DFT results

r2SCAN predicts that a (110) slab of Au-Ga compound AuGa in Pnma, No. 62 (7.8 Å slab) has a mean nearest-neighbour (NN) spacing of 2.527 angstrom, a film thickness t from the outermost nuclear positions of 6.789 angstrom and a shortest interatomic distance of 2.448 angstrom.
r2SCAN gives Sn substituting for Sb (6-fold site) in a sheet of Bi2Sb2S3Se3 (1 in 12) (remark: doubtful) an ionization potential of 4.97 eV.
HSE06 predicts that As substituting for Ge in GeSi5 in Pm (1 in 8) (remark: doubtful) has an energy of substitution of 0.62 eV.
PBEsol gives a (0001) film of InSn3 (about 11 Å thick) a work function of 4.13 eV.